Formula, Symmetry, Case, Method, Share of the heat-carrying phonons' scattering that is by four-phonon collisions in HSE06 at 300 K [%], Free path beyond which half of the heat is carried at 300 K by the Boltzmann equation in HSE06 [nm]
Cu3PdO4, Cmmm, temperature: 300, HSE, 6, 143.2